Calculated properties

clean RuAl(110), surface Ru atom (bonded to H, 6 Al and 4 Ru, and to C of the adsorbate; 0.1 Å above the adsorbate-free surface's top heavy atom) beside reacted HCOOH (split into CHO2 (on Al and Ru) and H (on Ru)), at a coverage of 1.00/nm² | r²SCAN+rVV10 (remark: other products may be lower) | r(Ru-H) 1.78 angstrom | min. Ru-Al bond distance 2.53 angstrom | maximum Ru–Al bond length 2.74 angstrom | length of the shortest ruthenium–ruthenium bond 2.89 angstrom | max. Ru-Ru bond distance 3.07 angstrom | Ru(surface)-C(adsorbate) bond distance 2.00 angstrom
clean Ru(0001) surface, surface Ru atom (bonded to H and 9 Ru, and to C of the adsorbate; level with the adsorbate-free surface's top heavy atom; one of 4 alike) beside intact adsorbed RuCp2, at a coverage of 0.99/nm² | r²SCAN+rVV10 (remark: partly dissociated, with a bond stretched by over 18%; at best metastable, as a reacted form is lower) | r(Ru-H) 1.81 angstrom | length of the shortest ruthenium–ruthenium bond 2.59 angstrom | max. Ru-Ru bond distance 2.76 angstrom | Ru(surface)-C(adsorbate) bond distance 2.13 angstrom